crystal; space group; case; functional; remark; result
SrCa3Ge2; Pmc21; Li on Ca's site, site 2b at 0.5 0.18 0.67; r2SCAN with HSE06 band edges; -; "transition level ε(0/1−) measured from the VBM 0.01 eV; transition level ε(0/1−) measured down from the CBM 0.81 eV"
BaF4GeO; Pbcm; O vacancy; DD-RSH-CAM; further charges may be stable; "transition level ε(2+/0) measured from the VBM 5.12 eV; transition level ε(2+/0) measured down from the CBM 4.18 eV; transition level ε(0/2−) measured from the VBM 6.92 eV; transition level ε(0/2−) measured down from the CBM 2.38 eV"